[HSE06] beta-Ga2O3, arsenic-for-oxygen substitution, at the O site with 3 Ga neighbors (average distance 1.87 Å), spin moment 1 μB in the +2 charge state and 0 μB in the +1 charge state, with the +2 charge state in a metastable structure (remark: one charge is never the lowest (negative U); the carrier changes its orbital on the way; such barriers missed their lab check, and real ones can be far lower): ΔEb for electron capture, q = +2 (classical, from potential energy curves along the configuration coordinate) = 0.49 eV, activation barrier for capture of an electron at charge +2, Marcus model = 0.76 eV
[HISS] 4H-SiC, copper-for-silicon substitution, at a hexagonal (h) Si lattice site, total spin moment 2 μB in the +1 charge state and 3 μB in the 0 charge state (remark: the spin is unsure; such barriers missed their lab check, and real ones can be far lower): classical barrier for hole capture at charge state 0 (configuration-coordinate diagram) = 0.00 eV, Eb (Marcus), hole capture, q = 0 = 0.01 eV
[r²SCAN] α-quartz SiO2, oxygen monovacancy adjacent to a boron-for-silicon substitution, M_tot = 0 μ_B at q = +1, M_tot = 1 μ_B at q = 0, metastable state at q = +1 (remark: the carrier changes its orbital on the way; one vibration describes it poorly; such barriers missed their lab check, and real ones can be far lower): classical barrier for hole capture at charge state 0 (configuration-coordinate diagram) = 0.07 eV, Eb (Marcus), hole capture, q = 0 = 0.01 eV
[DD-r2SCAN] monoclinic HfO2 [P21/c, no. 14], tellurium-for-oxygen substitution, O site in a shell of 4 Hf, mean radius 2.20 Å, charge states +4 and +3 with net moments of 0 μB and 1 μB respectively (remark: it has rearranged away from the named sites; one charge is never the lowest (negative U); an unsure charge correction; from an extrapolated curve; such barriers missed their lab check, and real ones can be far lower): ΔEb for electron capture, q = +4 (classical, from potential energy curves along the configuration coordinate) = 0.96 eV
[HSE06] α-Al2O3 [R-3c], Ru on Al's site, net spin 2 μB at charge +1 and 1 μB at charge 0 (remark: from an extrapolated curve; such barriers missed their lab check, and real ones can be far lower): classical barrier for hole capture at charge state 0 (configuration-coordinate diagram) = 0.76 eV
[HISS] Si, interstitial hydrogen adjacent to gold at a substitutional site, net magnetization 1 μB (q = +1), 2 μB (q = 0) (remark: the spin is unsure; from an extrapolated curve; such barriers missed their lab check, and real ones can be far lower): classical barrier for hole capture at charge state 0 (configuration-coordinate diagram) = 0.09 eV
[r²SCAN] GaN, strontium-for-gallium substitution, net magnetization 1 μB (q = 0), 0 μB (q = -1) (remark: such barriers missed their lab check, and real ones can be far lower): ΔEb for electron capture, q = 0 (classical, from potential energy curves along the configuration coordinate) = 0.99 eV, activation barrier for capture of an electron at charge 0, Marcus model = 1.84 eV, Eb (Marcus), hole capture, q = -1 = 0.00 eV
[HISS] hexagonal La2O3, zinc-for-lanthanum substitution, net magnetization 3 μB (q = +2), 2 μB (q = +1) (remark: the same atoms are lower as another defect; the spin is unsure; the host also self-traps holes; such barriers missed their lab check, and real ones can be far lower): classical barrier for hole capture at charge state +1 (configuration-coordinate diagram) = 0.00 eV, Eb (Marcus), hole capture, q = +1 = 0.00 eV
[DD-r2SCAN] monoclinic ZrO2, tellurium-for-oxygen substitution, at the O site with 3 Zr neighbors (average distance 2.09 Å), spin moment 0 μB in the +2 charge state and 1 μB in the +1 charge state, with the +1 charge state in a metastable structure (remark: it has rearranged away from the named sites; one charge is never the lowest (negative U); from an extrapolated curve; such barriers missed their lab check, and real ones can be far lower): ΔEb for electron capture, q = +2 (classical, from potential energy curves along the configuration coordinate) = 0.13 eV
[HSE06] InGaZnO4 [P2/m, no. 10], oxygen–indium divacancy, ordered cations, In-site coordination 6 O (2.19 Å mean) and O-site coordination 3 In + 1 Zn (2.12 Å mean), magnetic moment 2 μB at charge +1 and 1 μB at charge 0 (remark: one charge is never the lowest (negative U); the carrier changes its orbital on the way; such barriers missed their lab check, and real ones can be far lower): classical barrier for hole capture at charge state 0 (configuration-coordinate diagram) = 0.12 eV
[DD-r2SCAN] beta-Si3N4, iridium-for-silicon substitution, net magnetization 0 μB (q = -3), 1 μB (q = -4) (remark: a lower electronic state was found; an unsure charge correction; such barriers missed their lab check, and real ones can be far lower): ΔEb for electron capture, q = -3 (classical, from potential energy curves along the configuration coordinate) = 0.25 eV, activation barrier for capture of an electron at charge -3, Marcus model = 0.11 eV
[r²SCAN] zincblende SiGe, interstitial zinc, ordered compound, not a random alloy, M_tot(q = +1) = 1 μB, M_tot(q = 0) = 0 μB (remark: such barriers missed their lab check, and real ones can be far lower): classical barrier for hole capture at charge state 0 (configuration-coordinate diagram) = 0.56 eV, Eb (Marcus), hole capture, q = 0 = 0.80 eV
[r²SCAN] Ge, interstitial hydrogen adjacent to tin at a substitutional site, net magnetization 1 μB (q = 0), 0 μB (q = -1) (remark: one charge is never the lowest (negative U); the carrier changes its orbital on the way; from an extrapolated curve; such barriers missed their lab check, and real ones can be far lower): ΔEb for electron capture, q = 0 (classical, from potential energy curves along the configuration coordinate) = 0.18 eV, classical barrier for hole capture at charge state -1 (configuration-coordinate diagram) = 0.01 eV